DFT results

OsS2 (Pnnm), temperature: 300, grain: 50 by Boltzmann equation in PET-MAD, on a structure that the potential relaxed and DFT didn't → share of the lattice thermal conductivity that is tunnelling between modes at 300 K by the Boltzmann equation in a learned potential 0.0 %, share of the heat-carrying phonons' scattering that is by four-phonon collisions at 300 K by the Boltzmann equation in a learned potential 7 %, free path beyond which half of the heat is carried at 300 K by the Boltzmann equation in a learned potential 106.5 nm, mean lattice thermal conductivity in grains of 50 nm at 300 K by the Boltzmann equation in a learned potential 10.98 W/(m K)
MgCrO4 (Cmcm), temperature: 300 by Boltzmann equation in PET-MAD, on a structure that the potential relaxed and DFT didn't → share of the lattice thermal conductivity that is tunnelling between modes at 300 K by the Boltzmann equation in a learned potential 4 %, share of the heat-carrying phonons' scattering that is by four-phonon collisions at 300 K by the Boltzmann equation in a learned potential 9 %, free path beyond which half of the heat is carried at 300 K by the Boltzmann equation in a learned potential 20.4 nm
TiZn2SiN4 (I-4), temperature: 300 by Boltzmann equation in PET-MAD, on a structure that the potential relaxed and DFT didn't → share of the lattice thermal conductivity that is tunnelling between modes at 300 K by the Boltzmann equation in a learned potential 0.0 %, share of the heat-carrying phonons' scattering that is by four-phonon collisions at 300 K by the Boltzmann equation in a learned potential 4 %, free path beyond which half of the heat is carried at 300 K by the Boltzmann equation in a learned potential 249.5 nm
Pt3Zn2O8 (P63mc), temperature: 300 by Boltzmann equation in PET-MAD, on a structure that the potential relaxed and DFT didn't → share of the lattice thermal conductivity that is tunnelling between modes at 300 K by the Boltzmann equation in a learned potential 3 %, share of the heat-carrying phonons' scattering that is by four-phonon collisions at 300 K by the Boltzmann equation in a learned potential 7 %, free path beyond which half of the heat is carried at 300 K by the Boltzmann equation in a learned potential 75.1 nm
YNaGe (F-43m), temperature: 300, grain: 50 by Boltzmann equation in PET-MAD, on a structure that the potential relaxed and DFT didn't → share of the lattice thermal conductivity that is tunnelling between modes at 300 K by the Boltzmann equation in a learned potential 1 %, share of the heat-carrying phonons' scattering that is by four-phonon collisions at 300 K by the Boltzmann equation in a learned potential 4 %, free path beyond which half of the heat is carried at 300 K by the Boltzmann equation in a learned potential 54.3 nm, mean lattice thermal conductivity in grains of 50 nm at 300 K by the Boltzmann equation in a learned potential 4.75 W/(m K)
LiYF4 (I41/a), temperature: 300 by Boltzmann equation in PET-MAD, on a structure that the potential relaxed and DFT didn't → share of the lattice thermal conductivity that is tunnelling between modes at 300 K by the Boltzmann equation in a learned potential 9 %, share of the heat-carrying phonons' scattering that is by four-phonon collisions at 300 K by the Boltzmann equation in a learned potential 7 %, free path beyond which half of the heat is carried at 300 K by the Boltzmann equation in a learned potential 25.6 nm
NaAg(IO3)2 (P21/c), temperature: 300 by Boltzmann equation in PET-MAD, on a structure that the potential relaxed and DFT didn't → share of the lattice thermal conductivity that is tunnelling between modes at 300 K by the Boltzmann equation in a learned potential 40 %, share of the heat-carrying phonons' scattering that is by four-phonon collisions at 300 K by the Boltzmann equation in a learned potential 20 %, free path beyond which half of the heat is carried at 300 K by the Boltzmann equation in a learned potential 2.2 nm
FeMoGe (F-43m), temperature: 300 by Boltzmann equation in PET-OMat, on a structure that the potential relaxed and DFT didn't → share of the lattice thermal conductivity that is tunnelling between modes at 300 K by the Boltzmann equation in a learned potential 0.0 %, share of the heat-carrying phonons' scattering that is by four-phonon collisions at 300 K by the Boltzmann equation in a learned potential 3 %, free path beyond which half of the heat is carried at 300 K by the Boltzmann equation in a learned potential 50.2 nm
La2AuPaO6 (P63/mmc), temperature: 300 by Boltzmann equation in PET-MAD, on a structure that the potential relaxed and DFT didn't → share of the lattice thermal conductivity that is tunnelling between modes at 300 K by the Boltzmann equation in a learned potential 6 %, share of the heat-carrying phonons' scattering that is by four-phonon collisions at 300 K by the Boltzmann equation in a learned potential 8 %, free path beyond which half of the heat is carried at 300 K by the Boltzmann equation in a learned potential 51.7 nm
PbRa3Se (Pnma), temperature: 300 by Boltzmann equation in PET-MAD, on a structure that the potential relaxed and DFT didn't → share of the lattice thermal conductivity that is tunnelling between modes at 300 K by the Boltzmann equation in a learned potential 20 %, share of the heat-carrying phonons' scattering that is by four-phonon collisions at 300 K by the Boltzmann equation in a learned potential 15 %, free path beyond which half of the heat is carried at 300 K by the Boltzmann equation in a learned potential 12.9 nm
TcLiN2 (P63/mmc), temperature: 300 by Boltzmann equation in PET-OMat, on a structure that the potential relaxed and DFT didn't → share of the lattice thermal conductivity that is tunnelling between modes at 300 K by the Boltzmann equation in a learned potential 1 %, share of the heat-carrying phonons' scattering that is by four-phonon collisions at 300 K by the Boltzmann equation in a learned potential 17 %, free path beyond which half of the heat is carried at 300 K by the Boltzmann equation in a learned potential 21.3 nm
K2NbAsO2 (Cmc21), temperature: 300 by Boltzmann equation in PET-MAD, on a structure that the potential relaxed and DFT didn't → share of the lattice thermal conductivity that is tunnelling between modes at 300 K by the Boltzmann equation in a learned potential 18 %, share of the heat-carrying phonons' scattering that is by four-phonon collisions at 300 K by the Boltzmann equation in a learned potential 19 %, free path beyond which half of the heat is carried at 300 K by the Boltzmann equation in a learned potential 9.2 nm
Li6O4 (C2/m), temperature: 300 by Boltzmann equation in PET-MAD, on a structure that the potential relaxed and DFT didn't → share of the lattice thermal conductivity that is tunnelling between modes at 300 K by the Boltzmann equation in a learned potential 12 %, share of the heat-carrying phonons' scattering that is by four-phonon collisions at 300 K by the Boltzmann equation in a learned potential 10 %, free path beyond which half of the heat is carried at 300 K by the Boltzmann equation in a learned potential 8.2 nm
Sm2ONBr (P-3m1), temperature: 300 by Boltzmann equation in PET-OMat, on a structure that the potential relaxed and DFT didn't → share of the lattice thermal conductivity that is tunnelling between modes at 300 K by the Boltzmann equation in a learned potential 2 %, share of the heat-carrying phonons' scattering that is by four-phonon collisions at 300 K by the Boltzmann equation in a learned potential 15 %, free path beyond which half of the heat is carried at 300 K by the Boltzmann equation in a learned potential 27.2 nm
Ba2P7Br (P21/m), temperature: 300 by Boltzmann equation in PET-OMAD, on a structure that the potential relaxed and DFT didn't → share of the lattice thermal conductivity that is tunnelling between modes at 300 K by the Boltzmann equation in a learned potential 12 %, share of the heat-carrying phonons' scattering that is by four-phonon collisions at 300 K by the Boltzmann equation in a learned potential 15 %, free path beyond which half of the heat is carried at 300 K by the Boltzmann equation in a learned potential 13.2 nm
CoBO3 (R-3c), temperature: 300 by Boltzmann equation in PET-OMat, on a structure that the potential relaxed and DFT didn't → share of the lattice thermal conductivity that is tunnelling between modes at 300 K by the Boltzmann equation in a learned potential 1 %, share of the heat-carrying phonons' scattering that is by four-phonon collisions at 300 K by the Boltzmann equation in a learned potential 3 %, free path beyond which half of the heat is carried at 300 K by the Boltzmann equation in a learned potential 95.1 nm